C54-TiSi$_{2}$(001), restructured from the clean surface, after adsorbing 11.5 I per nm², reaction I(g) → I(surface), in-plane supercell area: 1.57 nm2
functional: r²SCAN+rVV10
remark: not checked against measurements; a rebuilt layer, which a real surface needn't reach
integral reaction energy at this coverage, averaged from zero coverage: -2.33 eV

initially clean Ir(111) after adsorption of 23.6 O atoms per nm², reaction O(g) → O(surface), in-plane supercell area: 0.76 nm2
functional: rev-vdW-DF2//r²SCAN+rVV10
remark: r2SCAN+rVV10 missed its lab check; a rebuilt layer, which a real surface needn't reach; r2SCAN+rVV10's magnetism here may be an artefact
integral reaction energy at this coverage, averaged from zero coverage: -4.20 eV

diamond(100)-(2×1), with one H on each dimer atom, after replacing 4.0 H per nm² by Br, reaction H(surface) + 1/2 Br2(g) → Br(surface) + 1/2 H2(g), in-plane supercell area: 1.01 nm2
functional: rev-vdW-DF2//r²SCAN+rVV10
remark: r2SCAN+rVV10 missed its lab check on metals
integral reaction energy at this coverage, averaged from zero coverage: 0.06 eV

Br-covered ZrN(100) at a coverage of 7.2 Br atoms/nm², starting from the clean surface, reaction 1/2 Br2(g) → Br(surface), in-plane supercell area: 0.84 nm2
functional: rev-vdW-DF2//r²SCAN+rVV10
remark: not checked against measurements
integral reaction energy at this coverage, averaged from zero coverage: -2.37 eV
ΔE$_{r}$ averaged over the coverage interval starting at 4.8 nm⁻² and ending at this coverage: -1.92 eV

initially clean Nb(110) after adsorption of 9.8 S atoms per nm², reaction S(g) → S(surface), in-plane supercell area: 0.92 nm2
functional: r²SCAN+rVV10
remark: this method missed its lab check; a rebuilt layer, which a real surface needn't reach
integral reaction energy at this coverage, averaged from zero coverage: -6.16 eV

initially bare a-Al$_{2}$O$_{3}$ after replacement of 7.2 O/nm² with Cl (2 Cl per O replaced), reaction O(surface) + 2 HCl(g) → 2 Cl(surface) + H2O(g), in-plane supercell area: 1.11 nm2
functional: rev-vdW-DF2//r²SCAN+rVV10
remark: not checked against measurements; a rebuilt layer, which a real surface needn't reach; one patch of a glass that a learned potential made
ΔE$_{r}$ averaged over the coverage interval starting at 5.4 nm⁻² and ending at this coverage: 0.09 eV

reconstruction of the clean β-phase Si$_{3}$N$_{4}$ (0001) face, with 0.7 N removed per nm² and 3 Br put in place of each, reaction N(surface) + 3/2 Br2(g) → 3 Br(surface) + 1/2 N2(g), in-plane supercell area: 1.50 nm2
functional: rev-vdW-DF2//r²SCAN+rVV10
remark: not checked against measurements; a rebuilt layer, which a real surface needn't reach; its edge-sharing tetrahedra may be unusually reactive
integral reaction energy at this coverage, averaged from zero coverage: -6.24 eV

initially bare Ru(10-10), after adsorbing 8.7 Br per nm², reaction 1/2 Br2(g) → Br(surface), 0.92 nm² cell
functional: RPBE//r²SCAN+rVV10
remark: r2SCAN+rVV10 missed its lab check; r2SCAN+rVV10's magnetism here may be an artefact
integral reaction energy at this coverage, averaged from zero coverage: -1.52 eV
ΔE$_{r}$ averaged over the coverage interval starting at 6.5 nm⁻² and ending at this coverage: -0.85 eV

HF-modified α-MoO$_{3}$(010) (7.0 molecules/nm² adsorbed on the bare surface), reaction HF(g) → HF(surface, split or whole), in-plane supercell area: 1.29 nm2
functional: RPBE//r²SCAN+rVV10
remark: not checked against measurements; a rebuilt layer, which a real surface needn't reach; the slab may be too thin
integral reaction energy at this coverage, averaged from zero coverage: -0.32 eV
ΔE$_{r}$ averaged over the coverage interval starting at 5.4 nm⁻² and ending at this coverage: -0.38 eV

initially clean Rh(111) after adsorption of 1.3 N atoms per nm², reaction NH3(g) → N(surface) + 3/2 H2(g), in-plane supercell area: 0.75 nm2
functional: r²SCAN+rVV10
remark: this method missed its lab check; its electronic state is in doubt; r2SCAN+rVV10's magnetism here may be an artefact
integral reaction energy at this coverage, averaged from zero coverage: 0.40 eV

H-covered InP(110) at a coverage of 10.9 H atoms/nm², starting from the clean surface, reaction 1/2 H2(g) → H(surface), in-plane supercell area: 1.47 nm2
functional: HSE06//r²SCAN+rVV10
remark: r2SCAN+rVV10 missed its lab check on metals; a rebuilt layer, which a real surface needn't reach
integral reaction energy at this coverage, averaged from zero coverage: -0.10 eV
ΔE$_{r}$ averaged over the coverage interval starting at 8.2 nm⁻² and ending at this coverage: 0.31 eV

initially bare hexagonal La2O3(0001), after replacing 3.3 O per nm² by 2 Cl each, reaction O(surface) + Cl2(g) → 2 Cl(surface) + 1/2 O2(g), 1.20 nm² cell
functional: r²SCAN+rVV10
remark: not checked against measurements; a rebuilt layer, which a real surface needn't reach
integral reaction energy at this coverage, averaged from zero coverage: -2.49 eV

α-quartz SiO2(10-10) with 7.6 vicinal silanols per nm², after replacing 2.3 OH per nm² by Cl, reaction OH(surface) + 1/2 Cl2(g) → Cl(surface) + 1/2 O2(g) + 1/2 H2(g), in-plane supercell area: 1.31 nm2
functional: rev-vdW-DF2//r²SCAN+rVV10
remark: not checked against measurements
integral reaction energy at this coverage, averaged from zero coverage: 2.02 eV

initially clean W(100) after adsorption of 1.3 F atoms per nm², reaction 1/2 F2(g) → F(surface), in-plane supercell area: 0.80 nm2
functional: RPBE//r²SCAN+rVV10
remark: r2SCAN+rVV10 missed its lab check; r2SCAN+rVV10's magnetism here may be an artefact
integral reaction energy at this coverage, averaged from zero coverage: -4.28 eV

anatase TiO$_{2}$(101), fluorinated (5.2 terminal + 5.2 bridging F nm⁻²), with 3.4 O nm⁻² each exchanged for 2 F, reaction O(surface) + F2(g) → 2 F(surface) + 1/2 O2(g), in-plane supercell area: 1.16 nm2
functional: r²SCAN+rVV10
remark: not checked against measurements; a rebuilt layer, which a real surface needn't reach
integral reaction energy at this coverage, averaged from zero coverage: -3.95 eV

rearranged form of hydroxylated tetragonal SrTiO3(001), SrO-ended, with OH that bridge two Sr and lattice OH, after replacing 3.3 OH per nm² by Cl, reaction OH(surface) + HCl(g) → Cl(surface) + H2O(g), 1.21 nm² cell
functional: r²SCAN+rVV10
remark: not checked against measurements
integral reaction energy at this coverage, averaged from zero coverage: -0.97 eV
ΔE$_{r}$ averaged over the coverage interval starting at 1.7 nm⁻² and ending at this coverage: -0.86 eV

Br-covered GaAs(110) at a coverage of 8.9 Br atoms/nm², starting from the clean surface, reaction HBr(g) → Br(surface) + 1/2 H2(g), in-plane supercell area: 1.35 nm2
functional: rev-vdW-DF2//r²SCAN+rVV10
remark: r2SCAN+rVV10 missed its lab check on metals; a rebuilt layer, which a real surface needn't reach
integral reaction energy at this coverage, averaged from zero coverage: -0.94 eV

initially clean Pd(111) after adsorption of 5.1 Br atoms per nm², reaction HBr(g) → Br(surface) + 1/2 H2(g), in-plane supercell area: 0.79 nm2
functional: RPBE//r²SCAN+rVV10
remark: r2SCAN+rVV10 missed its lab check; its electronic state is in doubt; r2SCAN+rVV10's magnetism here may be an artefact
integral reaction energy at this coverage, averaged from zero coverage: -0.74 eV

GaN(10-10) with all top-layer Ga capped by one F and all top-layer N by one H, plus 1.0 adsorbed HF per nm², reaction HF(g) → HF(surface, split or whole), in-plane supercell area: 0.99 nm2
functional: HSE06//r²SCAN+rVV10
remark: not checked against measurements
integral reaction energy at this coverage, averaged from zero coverage: -0.41 eV

Ge(111) with one H on every top Ge atom after H→Cl exchange of 0.8 per nm², reaction H(surface) + HCl(g) → Cl(surface) + H2(g), in-plane supercell area: 1.25 nm2
functional: r²SCAN+rVV10
remark: this method missed its lab check on metals
integral reaction energy at this coverage, averaged from zero coverage: -0.75 eV

4H-SiC(000-1), with one H on each top C atom, after adsorbing 3.1 HF per nm², reaction HF(g) → HF(surface, split or whole), 0.98 nm² cell
functional: (RPA+rSE)@PBEsol//r²SCAN+rVV10
remark: r2SCAN+rVV10 missed its lab check on metals; a rebuilt layer, which a real surface needn't reach; on the hexagonally stacked one of this polytype's two terraces
integral reaction energy at this coverage, averaged from zero coverage: -1.34 eV

initially bare Si0.5Ge0.5(100), with buckled dimers (p(2×2)), after adsorbing 3.3 Cl per nm², reaction HCl(g) → Cl(surface) + 1/2 H2(g), 1.23 nm² cell
functional: r²SCAN+rVV10
remark: this method missed its lab check on metals; one random arrangement of the alloy
integral reaction energy at this coverage, averaged from zero coverage: -1.66 eV

Br-covered CoSi$_{2}$(111), Si-Co-Si trilayer terminated (16.4 Br per nm², starting from the bare surface), reaction Br(g) → Br(surface), in-plane supercell area: 1.10 nm2
functional: RPBE//r²SCAN+rVV10
remark: not checked against measurements; a rebuilt layer, which a real surface needn't reach; r2SCAN+rVV10's magnetism here may be an artefact
integral reaction energy at this coverage, averaged from zero coverage: -1.82 eV

initially clean Au(100) after adsorption of 11.9 I atoms per nm², reaction HI(g) → I(surface) + 1/2 H2(g), in-plane supercell area: 1.34 nm2
functional: r²SCAN+rVV10
remark: this method missed its lab check; a lower structure may exist; a rebuilt layer, which a real surface needn't reach
integral reaction energy at this coverage, averaged from zero coverage: -0.82 eV